Simulation summary

LC-ωPBE predicts that a near-interface Si dangling bond with three Si back-bonds at HfSiO₄/Si(001) (0.5 Å into the Si from interface 2, the lower (001) face of Si against HfSiO4, total charge 0, reaction: Si• + HCl → Si-Cl + H) (remark: one path at one site in one model; a route with other bond changes is lower; the released atom ends up bonded, not free; not checked against measurements) has an energy of the transition state relative to the neutral dangling bond alone and HCl in the gas of 1.48 eV.